Simulation summary

SrPb3S4 (Pm-3m) by r²SCAN -> longitudinal speed of sound in a polycrystal 3.906 km/s, transverse speed of sound in a polycrystal 2.204 km/s, elastic Debye temperature 243.7 K
Zn6HfO8 (Fm-3m) by PBEsol (remark: doubtful) -> static permittivity 27
Bi2GaO4F (C2/m) by LDA (remark: doubtful: it includes the strain energy of another functional's geometry) -> energy of formation -1.9 eV per atom
Ba2Zn2SiSn (P-6m2) by LDA -> density of states within about 0.2 eV of the Fermi level 0.352 states/eV per atom
Sc2InYN4 (P4mm) by WC -> calculated smallest direct gap 0.336 eV
CsKGaCl5 (Imm2) by r2SCAN+D3(BJ)-ATM -> highest zone-centre vibration of the computed cell 356.0 cm⁻¹
La3CuSnSe7 (P63), -4.5% uniaxial strain along [11-20], other dimensions held by RS-DDH -> calculated smallest direct gap 2.079 eV
Ba3TaNbO8 (R3m) by MACE-MPA-0 (machine-learned potential) -> volume 18 Å³ per atom
BaSr5SPo3Te2 (Cm) by PBEsol (remark: doubtful) -> mean electron mass 0.35 electron masses
V4CrFe (P4/mmm) by LDA -> density of states within about 0.2 eV of the Fermi level 0.650 states/eV per atom
CsRbLiSb (P21/m) by r2SCAN+D3(BJ)-ATM -> volume 40 Å³ per atom
CrCuSi2Te6 (R3) by optPBE-vdW (remark: doubtful: it includes the strain energy of another functional's geometry) -> energy of mixing from CrSiTe3 and CuSiTe3 in the R-3 structure 11.56 meV/atom